Simulation summary

a-InGaZnO4 (low density, 5.53 g/cc), Ga atom (bonded to 4 O; 2.46 Å from the defect) at interstitial H (charge +1; as a hydroxyl; nearest metals Ga at 2.5 Å, In at 2.7 Å, In at 2.7 Å, In at 2.8 Å and Zn at 3.1 Å)
functional: HSE06 on r2SCAN geometries
remark: such values missed their lab check; a learned potential made the glass
C_Q(⁷¹Ga): 13.8 MHz